Simulation summary

| compound | symmetry | case | method | density of states within about 0.2 eV of the Fermi level [states/eV per atom] | energy relative to the unstrained cell [meV/atom] | mean in-plane stress, positive in tension [GPa] |
|---|---|---|---|---|---|---|
| Lu2NiIrAl4 | #38 | +3% (010) biaxial strain | r²SCAN | 0.458 | 14.41 | 4.235 |